Simulation summary

HSE06 run on 4H-SiC, complex formed by an oxygen substitutional on carbon and a hydrogen interstitial (O_{C}–H_{i}), 4H polytype, charge 0, spin 1/2, on the quasi-cubic site of C, about C1 symmetry, nucleus: Si with 4 C at 1.86 to 1.89 Å, 2.93 Å from the atom with the most spin (remark: this charge is never the stable one; the isotropic part lacks core polarization) finished: Fermi-contact hyperfine coupling a for silicon-29 = -21.8 MHz, ²⁹Si anisotropic hyperfine parameter b (with A∥ = a + 2b) = -2.10 MHz